hexagonal Zr3B4N (P-6m2, hexagonal) by r²SCAN → magnetization M 0.00 μB per atom
tetragonal Be2GeCN4 (I-4, tetragonal) by r²SCAN → magnetization M 0.00 μB per atom
orthorhombic Ni2PtO4 (Cmmm, orthorhombic) by r2SCAN+U → magnetization M 0.00 μB per atom
triclinic SrPbLa2Ni2Ru2O12 (P1, triclinic) by r²SCAN → magnetization M 0.00 μB per atom
tetragonal Pd5Cu2In2 (P4/mmm, tetragonal) by r²SCAN → magnetization M 0.00 μB per atom
cubic In2GaO4 (Fd-3m, cubic) by r2SCAN+rVV10 → magnetization M 0.00 μB per atom
orthorhombic K2CdSiSe4 (Pca21, orthorhombic) by r2SCAN+rVV10 → magnetization M 0.00 μB per atom
tetragonal Pd2B (P42/mnm, tetragonal) by r²SCAN → magnetization M 0.00 μB per atom